Simulation summary

gas-phase reaction CdI2 → CdI + I by a collision-limit estimate on PBE0-D3(BJ) (remark: not checked against measurements) → log₁₀ of the upper-bound high-pressure-limit rate coefficient in s⁻¹ at 200 °C -13.4, log₁₀ of the upper-bound high-pressure-limit rate coefficient in s⁻¹ at 300 °C -8.1, log₁₀ of the upper-bound high-pressure-limit rate coefficient in s⁻¹ at 400 °C -4.4
gas-phase reaction WF5(OH) → WF5 + OH by a collision-limit estimate on CCSD(T)//PBE0-D3(BJ) (remark: not checked against measurements) → log₁₀ of the upper-bound high-pressure-limit rate coefficient in s⁻¹ at 200 °C -26.1, log₁₀ of the upper-bound high-pressure-limit rate coefficient in s⁻¹ at 300 °C -18.4, log₁₀ of the upper-bound high-pressure-limit rate coefficient in s⁻¹ at 400 °C -13.0
the gas-phase reaction GaH2Cl → GaH2 + Cl by a collision-limit estimate on CCSD(T)//PBE0-D3(BJ) (remark: not checked against measurements) → log₁₀ of the upper-bound high-pressure-limit rate coefficient in s⁻¹ at 200 °C -32.5, log₁₀ of the upper-bound high-pressure-limit rate coefficient in s⁻¹ at 300 °C -24.0, log₁₀ of the upper-bound high-pressure-limit rate coefficient in s⁻¹ at 400 °C -18.0
gas-phase reaction W(O)Me4 → W(O)Me3 + Me by a collision-limit estimate on r²SCAN-D4//PBE0-D3(BJ) (remark: not checked against measurements) → log₁₀ of the upper-bound high-pressure-limit rate coefficient in s⁻¹ at 200 °C 0.0, log₁₀ of the upper-bound high-pressure-limit rate coefficient in s⁻¹ at 300 °C 3.4, log₁₀ of the upper-bound high-pressure-limit rate coefficient in s⁻¹ at 400 °C 5.8
gas-phase reaction GeMe3(OtBu) → GeMe3 + OtBu by a collision-limit estimate on ωB97M-V//PBE0-D3(BJ) (remark: not checked against measurements) → log₁₀ of the upper-bound high-pressure-limit rate coefficient in s⁻¹ at 200 °C -23.3, log₁₀ of the upper-bound high-pressure-limit rate coefficient in s⁻¹ at 300 °C -15.9, log₁₀ of the upper-bound high-pressure-limit rate coefficient in s⁻¹ at 400 °C -10.6
gas-phase reaction GeMe3(nBu) → GeMe3 + nBu by a collision-limit estimate on r²SCAN-D4//PBE0-D3(BJ) (remark: not checked against measurements) → log₁₀ of the upper-bound high-pressure-limit rate coefficient in s⁻¹ at 200 °C -12.5, log₁₀ of the upper-bound high-pressure-limit rate coefficient in s⁻¹ at 300 °C -6.8, log₁₀ of the upper-bound high-pressure-limit rate coefficient in s⁻¹ at 400 °C -2.8
gas-phase reaction ReO3(NH2) → ReO3 + NH2 by a collision-limit estimate on CCSD(T)//PBE0-D3(BJ) (remark: not checked against measurements) → log₁₀ of the upper-bound high-pressure-limit rate coefficient in s⁻¹ at 200 °C -23.7, log₁₀ of the upper-bound high-pressure-limit rate coefficient in s⁻¹ at 300 °C -16.4, log₁₀ of the upper-bound high-pressure-limit rate coefficient in s⁻¹ at 400 °C -11.4
the gas-phase reaction PBr3 → PBr2 + Br by a collision-limit estimate on PBE0-D3(BJ) (remark: not checked against measurements) → log₁₀ of the upper-bound high-pressure-limit rate coefficient in s⁻¹ at 200 °C -10.5, log₁₀ of the upper-bound high-pressure-limit rate coefficient in s⁻¹ at 300 °C -5.7, log₁₀ of the upper-bound high-pressure-limit rate coefficient in s⁻¹ at 400 °C -2.4
gas-phase reaction SnCl3(NEt2) → SnCl2(NEt2) + Cl by a collision-limit estimate on ωB97M-V//PBE0-D3(BJ) (remark: not checked against measurements) → log₁₀ of the upper-bound high-pressure-limit rate coefficient in s⁻¹ at 200 °C -18.8, log₁₀ of the upper-bound high-pressure-limit rate coefficient in s⁻¹ at 300 °C -12.4, log₁₀ of the upper-bound high-pressure-limit rate coefficient in s⁻¹ at 400 °C -8.0
gas-phase reaction AsH2(hmds) → AsH2 + hmds, hmds: bis(trimethylsilyl)amido by a collision-limit estimate on ωB97M-V//PBE0-D3(BJ) (remark: not checked against measurements) → log₁₀ of the upper-bound high-pressure-limit rate coefficient in s⁻¹ at 200 °C -11.7, log₁₀ of the upper-bound high-pressure-limit rate coefficient in s⁻¹ at 300 °C -6.3, log₁₀ of the upper-bound high-pressure-limit rate coefficient in s⁻¹ at 400 °C -2.5
gas-phase reaction TaCl4(Me-amd) → TaCl3(Me-amd) + Cl, Me-amd: N,N'-dimethylacetamidinato by a collision-limit estimate on ωB97M-V//PBE0-D3(BJ) (remark: not checked against measurements) → log₁₀ of the upper-bound high-pressure-limit rate coefficient in s⁻¹ at 200 °C -23.4, log₁₀ of the upper-bound high-pressure-limit rate coefficient in s⁻¹ at 300 °C -16.3, log₁₀ of the upper-bound high-pressure-limit rate coefficient in s⁻¹ at 400 °C -11.3
gas-phase reaction W(CO)5(N2) → W(CO)5 + N2 by a collision-limit estimate on ωB97M(2)//PBE0-D3(BJ) (remark: not checked against measurements) → log₁₀ of the upper-bound high-pressure-limit rate coefficient in s⁻¹ at 200 °C 6.3, log₁₀ of the upper-bound high-pressure-limit rate coefficient in s⁻¹ at 300 °C 8.2, log₁₀ of the upper-bound high-pressure-limit rate coefficient in s⁻¹ at 400 °C 9.6
the gas-phase reaction AlMe2(SiCl3) → AlMe2 + SiCl3 by a collision-limit estimate on ωB97M(2)//PBE0-D3(BJ) (remark: not checked against measurements) → log₁₀ of the upper-bound high-pressure-limit rate coefficient in s⁻¹ at 200 °C -16.6, log₁₀ of the upper-bound high-pressure-limit rate coefficient in s⁻¹ at 300 °C -10.5, log₁₀ of the upper-bound high-pressure-limit rate coefficient in s⁻¹ at 400 °C -6.3
the gas-phase reaction NH2F → NHF + H by a collision-limit estimate on ωB97M(2)//PBE0-D3(BJ) (remark: not checked against measurements) → log₁₀ of the upper-bound high-pressure-limit rate coefficient in s⁻¹ at 200 °C -24.9, log₁₀ of the upper-bound high-pressure-limit rate coefficient in s⁻¹ at 300 °C -17.6, log₁₀ of the upper-bound high-pressure-limit rate coefficient in s⁻¹ at 400 °C -12.5
gas-phase reaction SeMeCl → SeMe + Cl by a collision-limit estimate on ωB97M(2)//PBE0-D3(BJ) (remark: not checked against measurements) → log₁₀ of the upper-bound high-pressure-limit rate coefficient in s⁻¹ at 200 °C -12.5, log₁₀ of the upper-bound high-pressure-limit rate coefficient in s⁻¹ at 300 °C -7.5, log₁₀ of the upper-bound high-pressure-limit rate coefficient in s⁻¹ at 400 °C -4.0
gas-phase reaction AsH2(OEt) → AsH2 + OEt by a collision-limit estimate on ωB97M(2)//PBE0-D3(BJ) (remark: not checked against measurements) → log₁₀ of the upper-bound high-pressure-limit rate coefficient in s⁻¹ at 200 °C -12.3, log₁₀ of the upper-bound high-pressure-limit rate coefficient in s⁻¹ at 300 °C -6.8, log₁₀ of the upper-bound high-pressure-limit rate coefficient in s⁻¹ at 400 °C -2.9
gas-phase reaction CHI3 → CHI2 + I by a collision-limit estimate on r²SCAN-D4//PBE0-D3(BJ) (remark: not checked against measurements) → log₁₀ of the upper-bound high-pressure-limit rate coefficient in s⁻¹ at 200 °C -0.8, log₁₀ of the upper-bound high-pressure-limit rate coefficient in s⁻¹ at 300 °C 2.4, log₁₀ of the upper-bound high-pressure-limit rate coefficient in s⁻¹ at 400 °C 4.6
gas-phase reaction Pb(NEt2)4 → Pb(NEt2)3 + NEt2 by a collision-limit estimate on r²SCAN-D4//PBE0-D3(BJ) (remark: not checked against measurements; at the collision or kT/h limit) → log₁₀ of the upper-bound high-pressure-limit rate coefficient in s⁻¹ at 200 °C 13.0, log₁₀ of the upper-bound high-pressure-limit rate coefficient in s⁻¹ at 300 °C 13.1, log₁₀ of the upper-bound high-pressure-limit rate coefficient in s⁻¹ at 400 °C 13.1
gas-phase reaction GaMe2(OH) → GaMe(OH) + Me by a collision-limit estimate on ωB97M-V//PBE0-D3(BJ) (remark: not checked against measurements) → log₁₀ of the upper-bound high-pressure-limit rate coefficient in s⁻¹ at 200 °C -16.2, log₁₀ of the upper-bound high-pressure-limit rate coefficient in s⁻¹ at 300 °C -10.2, log₁₀ of the upper-bound high-pressure-limit rate coefficient in s⁻¹ at 400 °C -6.0
gas-phase reaction TiCl(NMe2)3 → Ti(NMe2)3 + Cl by a collision-limit estimate on r²SCAN-D4//PBE0-D3(BJ) (remark: not checked against measurements) → log₁₀ of the upper-bound high-pressure-limit rate coefficient in s⁻¹ at 200 °C -37.6, log₁₀ of the upper-bound high-pressure-limit rate coefficient in s⁻¹ at 300 °C -28.1, log₁₀ of the upper-bound high-pressure-limit rate coefficient in s⁻¹ at 400 °C -21.4
gas-phase reaction [Y(iPr)3]2 → 2 Y(iPr)3 by a collision-limit estimate on r²SCAN-D4//PBE0-D3(BJ) (remark: not checked against measurements) → log₁₀ of the upper-bound high-pressure-limit rate coefficient in s⁻¹ at 200 °C 0.4, log₁₀ of the upper-bound high-pressure-limit rate coefficient in s⁻¹ at 300 °C 3.9, log₁₀ of the upper-bound high-pressure-limit rate coefficient in s⁻¹ at 400 °C 6.3
the gas-phase reaction PbI2 → PbI + I by a collision-limit estimate on r²SCAN-D4//PBE0-D3(BJ) (remark: not checked against measurements; spin-orbit coupling is treated only roughly) → log₁₀ of the upper-bound high-pressure-limit rate coefficient in s⁻¹ at 200 °C -8.7, log₁₀ of the upper-bound high-pressure-limit rate coefficient in s⁻¹ at 300 °C -4.5, log₁₀ of the upper-bound high-pressure-limit rate coefficient in s⁻¹ at 400 °C -1.5
gas-phase reaction AlMe3(PH3) → AlMe3 + PH3 by a collision-limit estimate on CCSD(T)//PBE0-D3(BJ) (remark: not checked against measurements) → log₁₀ of the upper-bound high-pressure-limit rate coefficient in s⁻¹ at 200 °C 12.9
gas-phase reaction Be(NEt2)2 → Be(NEt2) + NEt2 by a collision-limit estimate on CCSD(T)//PBE0-D3(BJ) (remark: not checked against measurements) → log₁₀ of the upper-bound high-pressure-limit rate coefficient in s⁻¹ at 200 °C -28.6, log₁₀ of the upper-bound high-pressure-limit rate coefficient in s⁻¹ at 300 °C -20.2, log₁₀ of the upper-bound high-pressure-limit rate coefficient in s⁻¹ at 400 °C -14.3